Calculated properties

Task: estimate the PBEsol on r2SCAN geometries result for the coherent twin boundary on (111) in AlSb (space group F-43m) (a rotation twin, under 3% tensile strain along the plane's normal, counting the work against that constant stress) (remark: not checked against measurements).
Answer: planar fault energy 6.4 mJ/m²

Q: What does LC-ωPBE-D3(BJ)/SMD//B3LYP-D4 give for water attack on cluster-modeled SiGe (Si(GeH3)2(OH)-GeH3) with Si-Ge bond rupture in aqueous solution (pure water, 3 explicit water molecules added, via the associative pathway) (remark: this method missed its lab check; a lower path may exist; ωB97M-V's barriers for Ge and SiGe are far above those from measured etch rates)?
A: The effective activation Gibbs energy at 25 °C (maximum rise above the lowest preceding minimum, reactants included) is 100.5 kJ/mol and the per-bond log10 TST rate (rate in s⁻¹) in water alone at T = 25 °C is -4.8.

Task: estimate the r2SCAN+rVV10 result for the removal of one surface atom as AlI(g) on initially bare Al(110), after adsorbing 1.1 I per nm² (0.90 nm² cell) (remark: not checked against measurements; an upper bound).
Answer: energy cost of removal at the easiest site found, with any ligands abstracted from the surface 2.74 eV

Q: What does HSE06 band edges on the r2SCAN+rVV10 line-up give for a shorted capacitor of wurtzite AlN (0001) between Mo(110) electrodes (10 cation planes thick, bcc Mo strained to fit the film, abrupt single-domain model) (remark: this method missed its lab check)?
A: The E_C − E_F at the interface that the polarisation points away from is 2.37 eV, the n-type SBH (polarization into the interface) is 3.02 eV, the p-type Schottky barrier with polarisation pointing away from the interface is 3.31 eV and the hole barrier height for polarization directed toward the interface is 2.67 eV.

Task: estimate the ωB97M-V//ωB97X-D3(BJ) result for the gas-phase dissociative ionization e⁻ + Ni(CO)3(NCMe) → Ni(CO)3 + MeCN⁺ + 2 e⁻ (NCMe: acetonitrile) (remark: not checked against measurements; the double hybrid and the other functionals disagree).
Answer: 0 K thermochemical limit for the reaction 12.38 eV

Q: What does transition-state theory on optB88-vdW//r2SCAN+rVV10 give for the reaction [C2H3O2]* + Ru(EtCp)2 → EtCp* + [C2H3O2]Ru(EtCp)* (Ru(EtCp)2 = bis(ethylcyclopentadienyl)ruthenium) at a full inhibitor layer of acetic acid (bound by AcOH → C2H3O2* + ½ H2; 7.4 per nm²) on W (110), bare (cell footprint 1.48 nm², gas pressure set to 10 Pa) (remark: not checked against measurements; from a constrained structure, not a true saddle; the final products' energy is unknown; with estimated vibrations)?
A: The log10(net TOF / s⁻¹) at 150 °C, without competing reactions is -102.9, the log10(net TOF / s⁻¹) at 250 °C, without competing reactions is -83.6 and the log10(net TOF / s⁻¹) at 350 °C, without competing reactions is -70.5.

Q: What does harmonic transition-state theory on optB88-vdW//rev-vdW-DF2 give for the reaction CH3CC* → CH2CC* + H* on Ru(10-15) (remark: the same calculation in rev-vdW-DF2 missed its lab check on barriers)?
A: The log10 of the rate constant of the forward reaction in s⁻¹ at 200 °C is 8.6, the log10 of the rate constant of the forward reaction in s⁻¹ at 300 °C is 9.2, the log10 of the rate constant of the forward reaction in s⁻¹ at 400 °C is 9.7 and the log10 k_b (s⁻¹ per site, unit coverages) at 300 °C is 7.2.

Q: What does r2SCAN give for the 11 non-hydroxyl O atoms (those within 4 Å of the defect) at interstitial H (charge +1; as a hydroxyl; nearest metals In at 2.7 Å, Ga at 2.7 Å, In at 2.7 Å, In at 2.8 Å and In at 2.9 Å) in amorphous In-Ga-Zn oxide (In:Ga:Zn = 4:1:1) (remark: not checked against measurements; a learned potential made the glass; without the cell's charged background, about 0.2 eV higher per unit of positive charge)?
A: The initial-state contribution to the mean oxygen 1s binding-energy shift from the same atoms in the absence of the defect is 0.16 eV.